Q: What does RPBE//r²SCAN+rVV10 give for the reaction O-GaMe2* + Me2NNH2 → O-GaMe(NHNMe2)* + CH4 (co-reactant's ligand exchange; following O-H* + GaMe3 → O-GaMe2* + CH4; the grafted Ga is bonded to one O and one OH of the surface) on SiO2(101) (α-cristobalite, 4.9 single silanols/nm²) (lateral cell size 1.63 nm²) (remark: r2SCAN+rVV10 missed its lab check on barriers)?
A: The intrinsic activation energy (adsorbed state to transition state) is 1.33 eV, the transition state energy E_TS referenced to the non-interacting reactants is 0.78 eV and the reverse barrier from the adsorbed products is 1.02 eV.

Task: estimate the PBEsol result for Si diffusion along the coincidence interface of Cu(111) with Si-terminated 3C-SiC(111) (periodic interface cell with 13:9 surface cells, 13.9° between the lattices, SiC strain -1.4% × -1.4%) (remark: the same calculation in r2SCAN missed its lab check; an idealized interface).
Answer: ΔE_seg (reference: most stable solute site in bulk Cu, negative = segregation favored) -0.25 eV

Task: estimate the r²SCAN+rVV10 result for the reaction Si-H + NH3 → Si-NH2 + H2 of one molecule with one Si-H bond in a-Si:H with 10 at.% H (H12Si108 model) (at one 1.5 Å bond picked as typical, with the attacked Si bonded to H at 1.50, Si at 2.33, Si at 2.35 and Si at 2.48 Å, and the leaving H to 1 Si, in the product) (remark: a learned potential made the glass).
Answer: distance between the attacked Si and the N of the molecule 1.73 Å

Q: What does HSE06 give for Sn on La's site in hexagonal La2O3 in P-3m1 (charge 0, spin 1/2, about C3v symmetry, nucleus: O with 4 La at 2.36 to 2.47 Å, 3.95 Å from the atom with the most spin) (remark: this charge is never the stable one)?
A: The smallest-magnitude principal value of the ¹⁷O hyperfine tensor is -1.32 MHz, the ¹⁷O A-tensor eigenvalue of intermediate magnitude is -1.32 MHz, the ¹⁷O principal hyperfine coupling constant (largest in magnitude) is -6.39 MHz and the core-polarisation term of the isotropic ¹⁷O HFCC is 1.30 MHz.

Q: What does PBEsol with a finer k-mesh on r²SCAN+rVV10 geometries give for a shorted capacitor of wurtzite Al0.67Sc0.33N (0001) between Ru(0001) electrodes (8 cation planes thick, ordered alloy with zigzag chains of the rarer cation, hcp Ru strained to fit the film, abrupt single-domain model, with 1/3 N removed for each outermost cation at its top interface, at the bottom electrode) (remark: the same calculation in r2SCAN+rVV10 missed its lab check; includes any change in the interface's bonding)?
A: The ferroelectric modulation of the electron barrier height (polarisation away from minus towards the electrode) is -0.35 eV.

Q: What does r²SCAN with half a core hole give for an O atom (neighbours Ga at 1.87 Å (which has 4 O), Zn at 2.04 Å (4 O), In at 2.14 Å (5 O), In at 2.38 Å (6 O)) in amorphous In-Ga-Zn oxide (In:Ga:Zn = 2:1:2) (defect-free, quenched sample 5, 1 eV broadening, energy scale calibrated to ZnO's measured peak) (remark: such values missed their lab check; a learned potential made the glass)?
A: The onset energy of the oxygen K-edge NEXAFS spectrum at the 0.25 Mb level is 532.45 eV, the spectral centroid E_c of the oxygen K-edge absorption in the range 528 to 548 eV is 538.63 eV, the oxygen K-edge absorption peak energy (1st of 2 peaks) is 535.1 eV and the energy of the 2nd of 2 maxima in the oxygen K-edge X-ray absorption spectrum is 537.1 eV.

Q: What does r²SCAN+rVV10//rev-vdW-DF2 give for the reaction MoH2Cp2(g) + 26/3 O3(g) → Mo(s) + 10 CO2(g) + 6 H2O(g) (remark: this method missed its lab check, putting depositions too far uphill)?
A: The reaction energy (electronic) is -70.15 eV, the Gibbs free energy change at 200 °C for gaseous reactants and products each at 1 bar is -73.84 eV, the Gibbs free energy change at 300 °C for gaseous reactants and products each at 1 bar is -74.72 eV and the Gibbs free energy change at 400 °C for gaseous reactants and products each at 1 bar is -75.60 eV.

Q: What does r2SCAN give for an additional Sn atom dissolved in a-SiC:H (42% H) (charge state q = +1, lowest-energy site per supercell, averaged over supercells) (remark: the glass is a bond-switching model)?
A: The N↑ − N↓ is 1 Bohr magnetons.

Q: What does rev-vdW-DF2 give for the reaction SiHCl3* → SiCl3* + H* on Si-terminated IrSi(011) (axes b < a < c) precovered with 3.8 PF3 per nm² (1.57 nm² cell) (remark: this method missed its lab check on clean surfaces' barriers)?
A: The barrier height from the adsorbed reactant to the transition state is 0.34 eV, the saddle-point energy with respect to the gaseous reactant is -0.01 eV and the coverage-induced shift of the transition-state energy from its clean-surface value, both relative to the gas phase is 0.43 eV.

Task: estimate the PBEsol result for wurtzite-phase Zn0.67Mg0.33O in which sulfur occupies 4.17% of the anion positions (stress-free, one Zn32Mg16O46S2 SQS, homogeneous ferroelectric reversal along the path through the layered-hexagonal nonpolar reference) (remark: not checked against measurements).
Answer: ferroelectric switching barrier 77.5 meV per formula unit, energy of the polarization-reversed state with respect to the starting state, for a fixed dopant arrangement 9.0 meV per formula unit and P_sp (half the switching charge along c) 80.8 μC/cm2

Task: estimate the r²SCAN+rVV10 result for a surface Pt atom (bonded to H and 9 Pt; 0.1 Å above the adsorbate-free surface's top heavy atom) beside the adsorbed product of the step OH* → O* + H* (earlier: OH is adsorbed alone) on pristine platinum (111) substrate (areal coverage of 0.94 per square nanometer) (remark: the program warned about the relaxation's electronic state; the product may have lower forms).
Answer: length of the Pt–H bond 1.54 Å, shortest Pt-Pt bond distance 2.75 Å and longest Pt–Pt bond length 2.87 Å

Q: What does r2SCAN give for Ni migration by the vacancy mechanism in RuTi in Pm-3m (on Ru's site, paired with a vacancy of Ru)?
A: The net atomic charge of Ni from Bader analysis, lowest-energy state is -1.21 e, the Ni magnetic moment in the lowest-energy configuration is 0.62 Bohr magnetons, the defect relaxation volume in the ground state is -5.4 Å3, the closest Ni-Ti contact in the lowest-energy structure is 2.63 Å and the closest Ni-Ru contact in the lowest-energy structure is 3.01 Å.

Q: What does r²SCAN+rVV10 give for the reaction Si-O + H2S → Si-SH + H-O of one molecule with one Si-O bond in Si22C22O33H66 model of organosilicate glass (SiCOH) with a methyl-to-silicon ratio of 1 (at the bond giving the lowest saddle point located) (remark: barely checked against measurements; the glass is a bond-switching model; probably about 0.2 eV too low, to judge by coupled cluster on molecules)?
A: The barrier to reaction from the molecule's energetically most favourable state beside the bond is 1.75 eV.

Q: What does optB88-vdW on rev-vdW-DF2 geometries give for an ordered monolayer of the thiol C6H6S (R-SH → RS* + ½ H2, R = phenyl) on pristine (110) facet of Cu (coverage 3.72 molecules nm⁻², 1 per surface cell) (remark: not checked against measurements; noisy by about 0.05 eV)?
A: The bare-substrate work function is 4.75 eV.

Task: estimate the r2SCAN result for diffusion of interstitial Ti in niobium(IV) carbide in Fm-3m.
Answer: net atomic charge of Ti from Bader analysis, lowest-energy state 1.23 e, Ti magnetic moment in the lowest-energy configuration 0 Bohr magnetons, defect relaxation volume in the ground state 22.0 Å3, closest Ti-C contact in the lowest-energy structure 1.98 Å and closest Ti-Nb contact in the lowest-energy structure 2.39 Å

Task: estimate the HSE06 on r²SCAN geometries result for an O atom (bonded to 1 Ga and 2 Zn at 1.81 to 1.90 Å) (the lower in coupling of 2 such) in amorphous gallium zinc oxide with an atomic Ga:Zn ratio of 1:2 (pristine, quenched model 7) (remark: such values missed their lab check; a learned potential made the glass).
Answer: electric quadrupole coupling constant C_Q of the O-17 nucleus 5.07 MHz

Task: estimate the r²SCAN+rVV10 result for Ruddlesden-Popper Sr4Ti3O10 with 4 Pb for Sr in 2 formula units (lowest arrangement found, stress-free, space group P1) (remark: not checked against measurements; its symmetry isn't settled).
Answer: maximum atomic displacement of O relative to its ideal position 0.65 Å

Task: estimate the r2SCAN result for an O vacancy with added NH near the interface of amorphous Al2O3 on ZnO(11-20) (0.5 Å into the amorphous Al2O3 from interface 1) (remark: one site in one model; a metastable level in HSE06; the glass itself may hold the carrier; the passivant doesn't stay bonded at the defect; its depth differs with its charge; the same calculation in HSE06 missed its lab check).
Answer: E(+2/+1) − E_V, with E_V of ZnO 0.53 eV

Task: estimate the HSE06 on r²SCAN geometries result for a Zn atom (bonded to 4 O at 1.91 to 2.03 Å) in amorphous indium zinc oxide with an atomic In:Zn ratio of 2:1 (pristine, quenched model 6) (remark: such values missed their lab check; a learned potential made the glass; the sign means little, as η is near 1).
Answer: ⁶⁷Zn quadrupolar coupling constant C_Q -17.9 MHz

Q: What does r2SCAN give for an O atom (bonded to 2 Ga and 1 Zn; 2.81 Å from the defect) at interstitial H (charge -1; as H on metal; nearest metals Zn at 1.6 Å, Zn at 1.8 Å, Ga at 3.1 Å, Ga at 3.2 Å and Zn at 3.3 Å) in amorphous Ga-Zn oxide (Ga:Zn = 1:1) (remark: such values missed their lab check; a learned potential made the glass; usually not the lowest form at this charge)?
A: The electric quadrupole coupling constant C_Q of the O-17 nucleus is 5.90 MHz and the electric-field-gradient (EFG) asymmetry η is 0.73.

Q: What does r²SCAN ΔSCF on r²SCAN+rVV10 geometries give for an N atom (bonded to 2 C and Si, and to Hf of the surface) of intact adsorbed SiH2(NMe2)2 on a-HfO2 functionalized with OH at 6.7 groups/nm² (areal coverage of 0.84 per square nanometer) (remark: not checked against measurements; one small patch, and a learned potential made the glass)?
A: The core-level N 1s binding-energy shift (relative to N bonded to 2 C and Si in gaseous SiH2(NMe2)2) is -0.45 eV, the initial-state part of the N 1s shift (relative to N bonded to 2 C and Si in gaseous SiH2(NMe2)2) is 0.93 eV and the final-state (screening) part of the N 1s shift (relative to N bonded to 2 C and Si in gaseous SiH2(NMe2)2) is -1.38 eV.

Q: What does HSE06 on r²SCAN geometries give for an O atom (bonded to 1 In, 1 Ga and 1 Zn at 1.79 to 2.06 Å) in non-crystalline In–Ga–Zn oxide with [In]:[Ga]:[Zn] = 3:2:1 (pristine, quenched model 6) (remark: such values missed their lab check; a learned potential made the glass; the sign means little, as η is near 1)?
A: The electric quadrupole coupling constant C_Q of the O-17 nucleus is -3.63 MHz.

Q: What does r2SCAN give for the 18 O atoms (those within 4 Å of the defect) at an O vacancy holding two H (charge 0; as two H on metals; the missing O was bonded to 2 In and 1 Ga; nearest metals In at 1.8 Å, Ga at 2.0 Å, In at 2.9 Å, Zn at 3.1 Å and In at 3.3 Å) in non-crystalline In–Ga–Zn oxide with [In]:[Ga]:[Zn] = 3:1:1 (remark: not checked against measurements; a learned potential made the glass; includes a lasting rearrangement of the glass)?
A: The average initial-state O 1s core-level binding energy shift relative to the same atoms in the defect-free structure is 0.07 eV.

Q: What does r²SCAN with half a core hole give for an O atom (neighbours Ga at 1.81 Å (which has 4 O), Zn at 1.93 Å (4 O), Ga at 1.93 Å (5 O); 3.43 Å from the defect) at an O vacancy (charge +2; the missing O was bonded to 2 Ga and 1 Zn; nearest metals Ga at 1.9 Å, Ga at 2.0 Å, Zn at 2.0 Å, Zn at 3.2 Å and Ga at 3.3 Å) in amorphous gallium zinc oxide with an atomic Ga:Zn ratio of 2:1 (1 eV broadening, energies calibrated against the measured ZnO peak) (remark: not checked against measurements; a learned potential made the glass; includes a lasting rearrangement of the glass)?
A: The peak absorption cross section at the oxygen K edge (1st peak out of 3) is 1.06 Mb, the cross section at the 2nd of 3 maxima in the O K-edge NEXAFS is 1.04 Mb and the σ_peak (O K-edge XAS, peak 3 of 3) is 0.85 Mb.

Task: estimate the B3LYP-D4/C-PCM result for the first transition state in the aqueous oxidation of the Si-H bond of SiH(SiH3)F-H (a cluster model of silicon) by peracetic acid (3 further explicit waters, etchant at 1 mol/L, multistep oxidation; at this point: Si-O forms and H transfer).
Answer: silicon–hydrogen separation along the bond to the leaving group 1.482 Å, imaginary frequency magnitude 174 cm-1, d(Si–O) of the forming bond 2.052 Å and attack angle relative to the bond to the leaving group 84 °

Q: What does RPBE//rev-vdW-DF2 give for MoCl4 adsorbed on the N(CH3)2-precovered Si-terminated Mo3Si(110) surface (3.7 N(CH3)2/nm²) (lateral cell area: 1.35 nm²) (remark: the same calculation in rev-vdW-DF2 missed its lab check on clean surfaces; the layer rearranges into a higher form than its reference, and a lower one may exist; the search may have missed a lower arrangement of the layer)?
A: The adsorption energy ΔE_ads (exothermic negative) is -0.15 eV.

Task: estimate the ωB97X-D3(BJ) result for the gas-phase ligand exchange BH(CH3)2 + BH3 → BH2CH3 + BH2CH3.
Answer: product B-H bond length (bond formed by the reaction) 1.20 Å, product Mayer bond order for the newly created B–H bond 0.98, product B-C bond length (bond formed by the reaction) 1.56 Å, product Mayer bond order for the newly created B–C bond 1.16 and q(B) (Hirshfeld, product) 0.18 e

Task: estimate the LDA result for Sn-substituted Pca2₁ ZrO2, 6.25% of cation sites (film orientation (111), biaxial strain -2%, one Zr30Sn2O64 SQS, switching path: uniform, polar ↔ spacer layer swap) (remark: the same calculation in r2SCAN+rVV10 missed its lab check; real films switch at far lower fields).
Answer: intrinsic E_c from the steepest slope of the path (forward) 8.8 MV/cm and theoretical intrinsic coercivity from the steepest slope of the polarization-reversal path, backward 8.7 MV/cm

Q: What does r2SCAN give for an In atom (bonded to 5 O and 1 H; to 6 O without the defect; 2.06 Å from the defect) at an O vacancy holding two H (charge 0; as two H on metals; the missing O was bonded to 1 In and 2 Ga; nearest metals Ga at 1.9 Å, Ga at 2.0 Å, In at 2.5 Å, In at 3.1 Å and In at 3.3 Å) in amorphous indium gallium oxide with an atomic In:Ga ratio of 2:1 (remark: not checked against measurements; a learned potential made the glass; with the core hole its sign may differ)?
A: The initial-state In 1s core-level binding energy shift relative to the In average in the defect-free film is 0.42 eV and the initial-state contribution to the In 1s binding energy shift, referenced to the same atom with no defect present is 0.06 eV.

Q: What does BEEF-vdW on rev-vdW-DF2 geometries give for an ordered monolayer of the alcohol C4H10O (R-OH → RO* + ½ H2, R = butyl) on pristine (111) facet of Ni (remark: not checked against measurements; a small difference, which magnifies errors)?
A: The reaction energy per additional molecule as coverage goes from 3.85 to 4.81 nm⁻² (negative if favourable) is -0.7 eV and the reaction energy per additional molecule as coverage goes from 4.81 to 5.50 nm⁻² (negative if favourable) is 0.7 eV.

Q: What does ωB97M-V/SMD//B3LYP-D4 give for the second intermediate in the aqueous cleavage of the Ge-Si bond of Ge(SiH3)(OH)2-SiH3 (a cluster model of SiGe) by OH⁻ (2 further explicit waters, etchant at 1 mol/L, associative path; at this point: with the bond broken and a new group on the center)?
A: The intrinsic atomic orbital partial charge on the central germanium atom is 1.33 e and the q_IAO(leaving Si) is -0.29 e.

Task: estimate the ωB97X-D3(BJ) result for the transition state of the gas-phase silylation ScCl3 + Si2Cl6 → Sc(SiCl3)Cl2 + SiCl4 (singlet path).
Answer: distance between the Sc and Cl atoms of the bond being broken 2.86 Å, order of the breaking scandium-chlorine bond from Mayer analysis 0.25, r_Si–Si (bond being broken) 2.85 Å, Mayer bond index of the cleaving Si–Si bond 0.36, bond-forming Sc···Si distance 2.74 Å and Mayer's bond order for the nascent scandium-silicon bond 0.43